First-principles data

TASK gives the oxygen vacancy (V_O) close to the interface of ZnO(11-20) with amorphous Al2O3 (5.5-Å depth into ZnO relative to interface 1, bonded to 4 Zn atoms) (remark: one site in one model; a metastable level in HSE06; the same calculation in HSE06 missed its lab check) a transition level above valence band of ZnO (+2/+1) of 0.90 eV and a transition level above valence band of ZnO (+1/0) of 0.17 eV.